[r2SCAN on HSE06 geometries] wurtzite gallium nitride in No. 186, Au interstitial defect (Au_i), charge +2, spin 1/2, about Cs symmetry, nucleus: Ga with 4 N at 1.88 to 2.22 Å, 1 Au at 2.33 Å and 3 Ga at 2.57 to 2.73 Å, part of the defect, 3.54 Å from the atom with the most spin: ⁶⁹Ga nuclear quadrupole coupling eQV_zz/h = -48.5 MHz, atomic spin population (Voronoi partitioning) = -0.001 electrons